Simulation summary

| Crystal | Space group | Case | Theory | Result |
|---|---|---|---|---|
| GaAlNAs | P2221 | +1% biaxial strain in the (010) plane | r2SCAN | longest Ga–neighbour distance in the first coordination sphere 2.110 Å; strain perpendicular to the (010) plane -1.078 % |
| ordered Sc$_{0.25}$Ga$_{0.25}$Al$_{0.5}$N | Cmmm | - | r2SCAN | longest Ga–neighbour distance in the first coordination sphere 2.080 Å |
| InGa$_6$P$_7$ | Imm2 | +0.8% biaxial strain in the (001) plane | PBEsol | longest Ga–neighbour distance in the first coordination sphere 2.379 Å; strain perpendicular to the (001) plane -0.744 % |
| GaAl$_2$N$_2$P | Cm | +1.2% biaxial strain in the (100) plane | r2SCAN | longest Ga–neighbour distance in the first coordination sphere 2.040 Å; strain perpendicular to the (100) plane -0.608 % |
| Ga$_2$SeTe$_2$ | Cc | -0.5% biaxial strain in the (010) plane | r2SCAN | longest Ga–neighbour distance in the first coordination sphere 2.688 Å; strain perpendicular to the (010) plane 0.242 % |
| ordered Ga$_{0.75}$Al$_{0.25}$P$_{0.25}$As$_{0.75}$ | Pmm2 | +1.5% biaxial strain in the (001) plane | r2SCAN | longest Ga–neighbour distance in the first coordination sphere 2.461 Å; strain perpendicular to the (001) plane -1.343 % |
| V$_3$Zn$_6$Al$_2$Ga | C2/m | at 6 GPa | r2SCAN | longest Ga–neighbour distance in the first coordination sphere 2.675 Å; relative volume variation -4.030 % |
| BiGaO$_3$ | Cm | -1% biaxial strain in the (001) plane | HSE06 | longest Ga–neighbour distance in the first coordination sphere 1.979 Å; strain perpendicular to the (001) plane 0.682 % |
| MgGa$_4$O$_7$ | C2/c | at 1.5 GPa | r2SCAN | longest Ga–neighbour distance in the first coordination sphere 1.879 Å; relative volume variation -1.156 % |
| InGaSSe$_2$ | Cc | -1% biaxial strain in the (010) plane | r2SCAN | longest Ga–neighbour distance in the first coordination sphere 2.454 Å; strain perpendicular to the (010) plane 0.382 % |
| InGaPAs | Pmm2 | -2.4% uniaxial strain along [001] | r2SCAN | longest Ga–neighbour distance in the first coordination sphere 2.460 Å; average lateral strain 0.832 % |
| GaNbO4 | C2/m | +1.5% biaxial strain in the (010) plane | HSE06 | longest Ga–neighbour distance in the first coordination sphere 2.160 Å; strain perpendicular to the (010) plane -1.205 % |
| InGaSe$_2$Te | Cm | -2.25% biaxial strain in the (001) plane | r2SCAN+D3(BJ) | longest Ga–neighbour distance in the first coordination sphere 2.619 Å; strain perpendicular to the (001) plane 1.365 % |
| Ag$_2$Ga$_2$GeO$_6$ | C2/m | at 12 GPa | PBEsol | longest Ga–neighbour distance in the first coordination sphere 1.976 Å; relative volume variation -11.41 % |
| Sc$_2$GaP | Cmcm | -0.5% biaxial strain in the (001) plane | r2SCAN | longest Ga–neighbour distance in the first coordination sphere 3.104 Å; strain perpendicular to the (001) plane 0.365 % |